We ran r²SCAN-D4/SMD//B3LYP-D4 on the Si–O cleavage reaction SiF3–OTi(OH)3 + F⁻ in water (titanium silicate cluster model) (associative pathway, 3 additional explicit waters, etchant concentration 1 mol/L) (remark: this method missed its lab check; includes the metal's uptake of water; the metal may hold too few waters; forms with a further bridge, which can be much lower, were left out) and found that its Gibbs free energy of the third intermediate (adduct) relative to the separated reactants at 25 °C is -21.6 kJ/mol, its G(TS4) − G(separated reactants) for Si-O cleavage at 25 °C is 21.3 kJ/mol and its Gibbs energy ΔG of the post-reactive complex relative to the reactants at infinite separation (25 °C) is -12.3 kJ/mol.